Calculated properties

According to HSE06 hybrid DFT, a Ge vacancy near the interface of GeO2 on Ge(001) (0.9 Å into the Ge from interface 1, at a site bonded to 2 Ge + 2 O) (remark: one site in one model; one charge is only metastable; the defect moves or rebonds away from this site; includes a wider rearrangement of the stack; not converged with the cell's size; this method missed its lab check) has a thermodynamic transition level ε(0/-2) relative to the Ge valence band maximum of 0.70 eV, an E_CBM(Ge) − ε(0/-2) of -0.03 eV, a Fermi level above the amorphous GeO2 VBM at which charge states 0 and -2 have equal formation energy of 4.25 eV, a trap depth below the conduction band of amorphous GeO2, 0/-2 transition of 0.94 eV, a thermodynamic transition level ε(-2/-4) relative to the Ge valence band maximum of 0.90 eV and an E_CBM(Ge) − ε(-2/-4) of -0.24 eV.
According to TASK, interstitial H near the HfO2/Ge(001) interface (0.1 Å into the Ge from interface 2, the lower (001) face of Ge against HfO2, bonded to 1 O at charge +1, bonded to 1 O at charge -1) (remark: one site in one model; a metastable level in HSE06; includes a wider rearrangement of the stack; the H stays a proton, with its electrons on the stack's own atoms; the same calculation in HSE06 missed its lab check) has a thermodynamic transition level ε(0/-1) relative to the Ge valence band maximum of 0.44 eV.